Simulation summary

| compound | system | method | remark | result |
|---|---|---|---|---|
| NH₂N* on Mo(110) | - | optB88-vdW//rev-vdW-DF2 | the same calculation in rev-vdW-DF2 missed its lab check | formation energy ΔE_f with respect to gaseous NH₃ and H₂ -0.35 eV |
| NH* on Ru(101̄5) | - | RPBE//rev-vdW-DF2 | the same calculation in rev-vdW-DF2 missed its lab check | formation energy ΔE_f with respect to gaseous NH₃ and H₂ -0.21 eV |
| CH₃NHCH₂* on Rh(111) | - | rev-vdW-DF2 | this method missed its lab check | E_f [CH₄(g)/NH₃(g)/H₂(g) reference] 0.85 eV |
| SiH* on Ir(211) | - | optB88-vdW//rev-vdW-DF2 | the same calculation in rev-vdW-DF2 missed its lab check | formation energy ΔE_f with respect to gaseous SiH₄ and H₂ -2.65 eV |
| O interstitial in amorphous InGaZnO₄ | at a site where it rests at charge 0 as a peroxide ion, with O bonded to Zn at 1.95 Å, Zn at 2.06 Å, and O bonded to Ga at 1.90 Å, In at 2.32 Å, Fermi level at the conduction band minimum, against ½O2 | r2SCAN | a learned potential made the glass; not checked against measurements, and a related check on crystals missed; a single hole may be bound too weakly; one site in one model | defect formation energy, q = -1 0.45 eV |